First-principles data

r²SCAN on HSE06 geometries predicts that Nb on Hf's site next to Si on Hf's site in monoclinic HfO2 in P21/c (charge -1, spin 1, about C1 symmetry, nucleus: Nb with 7 O at 2.10 to 2.31 Å, part of the defect and with the most spin) (remark: not checked against measurements) has a nuclear quadrupole coupling constant for niobium-93 of -57.3 MHz.